{"formula": "Ir", "sg": "Fm-3m", "case": "randomly placed P atoms on Ir sites, 5.8 per 100 lattice sites", "xc": "DFT-PBEsol", "DOS at EF [states/(eV atom)]": 0.91}
{"formula": "NiAl", "sg": "#221", "case": "isolated [110] wire in vacuum, 0.61 nm in diameter,, 10 atoms/cell, cell formula Al₅Ni₅", "xc": "DFT-r2SCAN", "remark": "magnetic here, unlike the bulk, perhaps spuriously; functionals differ widely on its moments; its moments gain little, and may vanish with more k-points", "DOS at EF [states/(eV atom)]": 0.555}
{"formula": "Nb", "sg": "#229", "case": "isolated [111] wire in vacuum, 0.49 nm in diameter,, 3 atoms per period", "xc": "PBEsol + non-self-consistent spin-orbit coupling on rescaled r²SCAN geometries", "remark": "functionals differ widely on its moments", "DOS at EF [states/(eV atom)]": 2.02}
{"formula": "Al₂Ti", "sg": "#65", "case": "disorder due to antisite defects, LRO parameter -0.01, ordered = 1, random = 0", "xc": "r²SCAN on PBEsol geometries", "remark": "run without spin, though such a defect may be magnetic", "DOS at EF [states/(eV atom)]": 0.68, "per-atom energy increase over the pristine crystal [eV atom⁻¹]": 0.229}
{"formula": "Ti5Si3", "sg": "P63/mcm", "case": "antisite disorder, long-range order parameter 0.76, where 1 is ordered and 0 random", "xc": "LDA on PBEsol geometries", "DOS at EF [states/(eV atom)]": 0.81, "per-atom energy increase over the pristine crystal [eV atom⁻¹]": 0.228}
{"formula": "Al3V", "sg": "I4/mmm", "case": "randomly placed Al vacancies, D022 structure, 6.2 per 100 lattice sites, or 8% of the Al sites, begun with parallel moments", "xc": "LDA on PBEsol geometries", "remark": "a cell changed shape, which a film might not allow", "DOS at EF [states/(eV atom)]": 0.68}
{"formula": "TiAl", "sg": "#123", "case": "unsupported (111) film with a thickness of 0.46 nm, made, 2 atomic layers thick, indices refer to the four-atom unit cell", "xc": "RPBE on rescaled r²SCAN geometries", "remark": "a lower magnetic state may have been missed", "DOS at EF [states/(eV atom)]": 0.915}
{"formula": "CoAl", "sg": "Pm-3m", "case": "free-standing 1.22 nm thick (111) film, 15 atomic layers, both faces Al-terminated", "xc": "DFT-PBEsol", "DOS at EF [states/(eV atom)]": 0.416}
{"formula": "Ag", "sg": "Fm-3m", "case": "free-standing 3.08 nm thick (111) film, 13 atomic layers", "xc": "PBEsol on rescaled r²SCAN geometries", "DOS at EF [states/(eV atom)]": 0.276}
{"formula": "Al₃Hf", "sg": "#139", "case": "random vacancies on the Hf sublattice, D0_22 phase, defects on 25% of Hf sites, or 6.2 per 100 total sites", "xc": "LDA on PBEsol geometries", "DOS at EF [states/(eV atom)]": 0.38}
{"formula": "Co", "sg": "#225", "case": "unsupported (111) film with a thickness of 0.4 nm, made, thickness of 2 atomic planes", "xc": "DFT-PBEsol", "DOS at EF [states/(eV atom)]": 0.697}
{"formula": "IrAl", "sg": "#221", "case": "isolated [110] wire in vacuum, 0.98 nm in diameter,, 24 atoms/cell, cell formula Al₁₂Ir₁₂", "xc": "DFT-r2SCAN", "DOS at EF [states/(eV atom)]": 0.581}
{"formula": "W", "sg": "#229", "case": "unsupported (110) film with a thickness of 2.24 nm, made, thickness of 10 atomic planes", "xc": "PBEsol on rescaled r²SCAN geometries", "DOS at EF [states/(eV atom)]": 0.570}
{"formula": "NbP", "sg": "#109", "case": "unsupported (100) film with a thickness of 1.17 nm, made, thickness of 7 atomic planes", "xc": "PBEsol on rescaled r²SCAN geometries", "remark": "functionals differ widely on its moments", "DOS at EF [states/(eV atom)]": 0.368}
{"formula": "Al₃Sc", "sg": "#221", "case": "disorder due to antisite defects, LRO parameter 0.00, ordered = 1, random = 0", "xc": "r²SCAN on PBEsol geometries", "remark": "the lattice partly rebuilt itself on relaxing; a cell changed shape, which a film might not allow", "DOS at EF [states/(eV atom)]": 0.50, "per-atom energy increase over the pristine crystal [eV atom⁻¹]": 0.272}
{"formula": "Cu3Al", "sg": "Pmmn", "case": "randomly placed Cu atoms on Al sites, 6.2 per 100 lattice sites, or 25% of the Al sites", "xc": "LDA on PBEsol geometries", "DOS at EF [states/(eV atom)]": 0.30}
{"formula": "RhSi", "sg": "#198", "case": "isolated [100] wire in vacuum, 1.15 nm in diameter,, 38 atoms/cell, cell formula Rh₁₉Si₁₉", "xc": "PBEsol + non-self-consistent spin-orbit coupling on rescaled r²SCAN geometries", "DOS at EF [states/(eV atom)]": 0.454}
{"formula": "Ta", "sg": "#229", "case": "unsupported (111) film with a thickness of 1.81 nm, made, thickness of 19 atomic planes", "xc": "PBEsol + non-self-consistent spin-orbit coupling on rescaled r²SCAN geometries", "remark": "functionals differ widely on its moments", "DOS at EF [states/(eV atom)]": 1.47}
{"formula": "RuAl", "sg": "#221", "case": "random distribution of interstitial nitrogen, 2.8 defects per 100 lattice sites", "xc": "LDA on PBEsol geometries", "DOS at EF [states/(eV atom)]": 0.81}
{"formula": "Rh", "sg": "#225", "case": "unsupported (100) film with a thickness of 0.76 nm, made, 4 atomic planes, ordered array of 6.9 H adatoms per nm² on the upper surface", "xc": "RPBE on rescaled r²SCAN geometries", "remark": "functionals differ widely on its moments", "density of states at the Fermi energy per conductor atom [states/(eV atom)]": 2.27}
{"formula": "Ru", "sg": "P63/mmc", "case": "free-standing 1.07 nm thick (0001) film, 5 atomic layers, with 7.9 Cl atoms/nm² adsorbed in an ordered layer on the top face", "xc": "DFT-r2SCAN", "density of states at the Fermi energy per conductor atom [states/(eV atom)]": 1.07}
{"formula": "Cu", "sg": "#225", "case": "unsupported (100) film with a thickness of 1.07 nm, made, 6 atomic planes, ordered array of 7.8 H adatoms per nm² on the upper surface", "xc": "PBEsol on rescaled r²SCAN geometries", "density of states at the Fermi energy per conductor atom [states/(eV atom)]": 0.299}
{"formula": "WSi₂", "sg": "#139", "case": "isolated [110] wire in vacuum, 1.65 nm in diameter,, 72 atoms/cell, cell formula W₂₄Si₄₈", "xc": "PBEsol on rescaled r²SCAN geometries", "remark": "functionals differ widely on its moments; its moments gain little, and may vanish with more k-points", "DOS at EF [states/(eV atom)]": 0.518}
{"formula": "Mo", "sg": "#229", "case": "unsupported (111) film with a thickness of 0.91 nm, made, thickness of 10 atomic planes", "xc": "PBEsol on rescaled r²SCAN geometries", "DOS at EF [states/(eV atom)]": 0.788}
{"formula": "RhAl", "sg": "#221", "case": "isolated [100] wire in vacuum, 1.84 nm in diameter,, 60 atoms/cell, cell formula Al₃₀Rh₃₀", "xc": "RPBE on rescaled r²SCAN geometries", "DOS at EF [states/(eV atom)]": 0.213}
{"formula": "CoSi₂", "sg": "#225", "case": "isolated [100] wire in vacuum, 0.6 nm in diameter,, 12 atoms/cell, cell formula Co₄Si₈", "xc": "RPBE on rescaled r²SCAN geometries", "remark": "partly reconstructed from the ideal cut", "DOS at EF [states/(eV atom)]": 0.461}
{"formula": "MoSi₂", "sg": "#139", "case": "random distribution of interstitial hydrogen, 5.8 defects per 100 lattice sites", "xc": "LDA on PBEsol geometries", "DOS at EF [states/(eV atom)]": 0.20}
{"formula": "Al3Zr", "sg": "I4/mmm", "case": "randomly placed Zr vacancies, D023 structure, 5.8 per 100 lattice sites, or 23% of the Zr sites", "xc": "r²SCAN on PBEsol geometries", "DOS at EF [states/(eV atom)]": 0.31}
{"formula": "PtSi", "sg": "Pnma", "case": "free-standing 1.12 nm thick (100) film, 16 atomic layers, both faces Si-terminated and cut 0.96 Å above the next Pt layer", "xc": "PBEsol + non-self-consistent spin-orbit coupling on rescaled r²SCAN geometries", "DOS at EF [states/(eV atom)]": 0.222}
{"formula": "TiSi₂", "sg": "#63", "case": "random distribution of interstitial oxygen, 12.1 defects per 100 lattice sites", "xc": "DFT-PBEsol", "remark": "a cell changed shape, which a film might not allow", "DOS at EF [states/(eV atom)]": 0.40}
{"formula": "ScSi", "sg": "#63", "case": "random vacancies on the Si sublattice, concentration 12% on the silicon sublattice, 6.2 per 100 sites overall", "xc": "DFT-PBEsol", "remark": "run without spin, though such a defect may be magnetic", "DOS at EF [states/(eV atom)]": 0.65}
{"formula": "Al₅W", "sg": "#182", "case": "random distribution of W on the Al sublattice, concentration 8% on the aluminum sublattice, 6.2 per 100 sites overall", "xc": "DFT-PBEsol", "DOS at EF [states/(eV atom)]": 0.30}